tetragonal Ag5Au4Ge in P4/mmm, tetragonal was studied in r²SCAN, where its second-order elastic constant C11 equals 157 GPa, its second-order elastic constant C12 equals 89.3 GPa, its second-order elastic constant C13 equals 104 GPa, its second-order elastic constant C33 equals 136 GPa, its second-order elastic constant C44 equals 5.9 GPa and its second-order elastic constant C66 equals 15.9 GPa.

tetragonal In7Pt2Zr in I4/mmm, tetragonal was studied in r²SCAN, where its second-order elastic constant C11 equals 151 GPa, its second-order elastic constant C12 equals 60.9 GPa, its second-order elastic constant C13 equals 74.5 GPa, its second-order elastic constant C33 equals 151 GPa, its second-order elastic constant C44 equals 36.5 GPa and its second-order elastic constant C66 equals 34.0 GPa.

monoclinic CoCr3O16P4 in Pm, monoclinic was studied in r²SCAN+U, where its second-order elastic constant C46 equals 1.5 GPa.

trigonal O2SSr2TeZn2 in P3m1, trigonal was studied in r²SCAN, where its second-order elastic constant C11 equals 109 GPa, its second-order elastic constant C12 equals 48.6 GPa, its second-order elastic constant C13 equals 35.7 GPa, its second-order elastic constant C33 equals 82.8 GPa, its second-order elastic constant C44 equals 29.1 GPa and its second-order elastic constant C14 equals 3.0 GPa.

triclinic Cr4Cu3O24P6 in P-1, triclinic was studied in r²SCAN+U, where its second-order elastic constant C11 equals 362 GPa, its second-order elastic constant C12 equals 80.7 GPa, its second-order elastic constant C13 equals 73.5 GPa, its second-order elastic constant C22 equals 230 GPa, its second-order elastic constant C23 equals 115 GPa and its second-order elastic constant C33 equals 208 GPa.

Y2Ti4Al3N3 in C2/c was studied in r²SCAN, where its second-order elastic constant C11 equals 293 GPa, its second-order elastic constant C12 equals 65.3 GPa, its second-order elastic constant C13 equals 64.6 GPa, its second-order elastic constant C22 equals 292 GPa, its second-order elastic constant C23 equals 65.4 GPa and its second-order elastic constant C33 equals 279 GPa.

Within r²SCAN, ScHf2In3 in P4/mmm is found to have a second-order elastic constant C11 of 166 GPa, a second-order elastic constant C12 of 52.7 GPa, a second-order elastic constant C13 of 65.1 GPa, a second-order elastic constant C33 of 148 GPa, a second-order elastic constant C44 of 75.0 GPa and a second-order elastic constant C66 of 40.8 GPa.

orthorhombic GePS in Pnna, orthorhombic was studied in r²SCAN+rVV10, where its second-order elastic constant C44 equals 10.9 GPa, its second-order elastic constant C55 equals 14.5 GPa and its second-order elastic constant C66 equals 58.2 GPa.

triclinic F6RbW in P-1, triclinic was studied in r²SCAN+U, where its second-order elastic constant C45 equals 2.4 GPa, its second-order elastic constant C46 equals 1.4 GPa and its second-order elastic constant C56 equals 1.5 GPa.

Within r²SCAN, Pd4B in C2/c is found to have a second-order elastic constant C44 of 40.7 GPa, a second-order elastic constant C55 of 37.2 GPa, a second-order elastic constant C66 of 35.2 GPa, a second-order elastic constant C15 of -0.8 GPa, a second-order elastic constant C25 of -5.8 GPa and a second-order elastic constant C35 of -9.4 GPa.

orthorhombic Ga5Pd5Y2 in Pmmm, orthorhombic was studied in r²SCAN, where its second-order elastic constant C11 equals 232 GPa, its second-order elastic constant C12 equals 90.4 GPa, its second-order elastic constant C13 equals 97.7 GPa, its second-order elastic constant C22 equals 183 GPa, its second-order elastic constant C23 equals 82.8 GPa and its second-order elastic constant C33 equals 179 GPa.

Within r²SCAN, monoclinic LaN2OW in P21/c, monoclinic is found to have a second-order elastic constant C44 of 116 GPa, a second-order elastic constant C55 of 90.5 GPa, a second-order elastic constant C66 of 113 GPa, a second-order elastic constant C15 of -1.3 GPa, a second-order elastic constant C25 of -7.2 GPa and a second-order elastic constant C35 of -3.8 GPa.

Zr2IrP in P21/m was studied in r²SCAN, where its second-order elastic constant C11 equals 298 GPa, its second-order elastic constant C12 equals 141 GPa, its second-order elastic constant C13 equals 114 GPa, its second-order elastic constant C22 equals 234 GPa, its second-order elastic constant C23 equals 123 GPa and its second-order elastic constant C33 equals 227 GPa.

Within r²SCAN, monoclinic BaCl2Cu2O6Te2 in P21, monoclinic is found to have a second-order elastic constant C46 of -0.3 GPa.

Within r²SCAN+U, triclinic BaLaNbNiO6 in P1, triclinic is found to have a second-order elastic constant C44 of 81.9 GPa, a second-order elastic constant C55 of 81.7 GPa, a second-order elastic constant C66 of 65.2 GPa, a second-order elastic constant C14 of -0.6 GPa, a second-order elastic constant C15 of 0.9 GPa and a second-order elastic constant C16 of 5.1 GPa.

RbTaMoO6 in Imma was studied in r²SCAN, where its second-order elastic constant C11 equals 260 GPa, its second-order elastic constant C12 equals 46.4 GPa, its second-order elastic constant C13 equals 75.5 GPa, its second-order elastic constant C22 equals 240 GPa, its second-order elastic constant C23 equals 68.6 GPa and its second-order elastic constant C33 equals 216 GPa.

Within r²SCAN+rVV10, rhombohedral NiPt3Se8 in R-3m, rhombohedral is found to have a second-order elastic constant C11 of 146 GPa, a second-order elastic constant C12 of 52.2 GPa, a second-order elastic constant C13 of 16.7 GPa, a second-order elastic constant C33 of 32.4 GPa, a second-order elastic constant C44 of 6.9 GPa and a second-order elastic constant C14 of 0.5 GPa.

rhombohedral F6NiRe in R-3, rhombohedral was studied in r²SCAN+U, where its second-order elastic constant C11 equals 64.1 GPa, its second-order elastic constant C12 equals 2.3 GPa, its second-order elastic constant C13 equals 34.1 GPa, its second-order elastic constant C33 equals 89.2 GPa, its second-order elastic constant C44 equals 48.4 GPa and its second-order elastic constant C14 equals -22.4 GPa.

triclinic Li7Nb8O24 in P1, triclinic was studied in r²SCAN, where its second-order elastic constant C24 equals 7.3 GPa, its second-order elastic constant C25 equals -3.1 GPa, its second-order elastic constant C26 equals -8.9 GPa, its second-order elastic constant C34 equals 1.5 GPa, its second-order elastic constant C35 equals -2.8 GPa and its second-order elastic constant C36 equals -9.7 GPa.

rhombohedral Fe8GaZr3 in R3m, rhombohedral was studied in r²SCAN, where its second-order elastic constant C11 equals 248 GPa, its second-order elastic constant C12 equals 92.9 GPa, its second-order elastic constant C13 equals 81.4 GPa, its second-order elastic constant C33 equals 258 GPa, its second-order elastic constant C44 equals 65.0 GPa and its second-order elastic constant C14 equals -12.9 GPa.

monoclinic Ge2La3Zn4 in C2/m, monoclinic was studied in r²SCAN, where its second-order elastic constant C11 equals 117 GPa, its second-order elastic constant C12 equals 47.8 GPa, its second-order elastic constant C13 equals 26.8 GPa, its second-order elastic constant C22 equals 129 GPa, its second-order elastic constant C23 equals 52.2 GPa and its second-order elastic constant C33 equals 134 GPa.

Within r²SCAN, monoclinic B2CRu2Y2 in C2/m, monoclinic is found to have a second-order elastic constant C46 of 3.1 GPa.

DyMn4Al8 in I4/mmm was studied in r²SCAN, where its second-order elastic constant C11 equals 240 GPa, its second-order elastic constant C12 equals 29.1 GPa, its second-order elastic constant C13 equals 33.3 GPa, its second-order elastic constant C33 equals 201 GPa, its second-order elastic constant C44 equals 76.6 GPa and its second-order elastic constant C66 equals 72.9 GPa.

tetragonal AlCuIn in P4/nmm, tetragonal was studied in r²SCAN, where its second-order elastic constant C11 equals 153 GPa, its second-order elastic constant C12 equals 47.2 GPa, its second-order elastic constant C13 equals 59.8 GPa, its second-order elastic constant C33 equals 142 GPa, its second-order elastic constant C44 equals 51.8 GPa and its second-order elastic constant C66 equals 42.8 GPa.